Computed values

r²SCAN run on amorphous InGaZnO4, O atom (bonded to 2 In, 1 Ga and 1 Zn; 3.13 Å from the defect) at an O vacancy holding one H (charge +1; as H on metal; the missing O was bonded to 2 In and 1 Zn; nearest metals In at 2.0 Å, In at 2.2 Å, Zn at 2.6 Å, Ga at 3.4 Å and Ga at 3.6 Å) (remark: not checked against measurements; a learned potential made the glass; includes a lasting rearrangement of the glass; without the cell's charged background, about 0.2 eV higher per unit of positive charge; with the core hole its sign may differ) finished: initial-state ΔBE(O 1s) vs. the O mean in the defect-free film = -0.20 eV, defect-induced initial-state shift in the O 1s binding energy of the same atom = -0.14 eV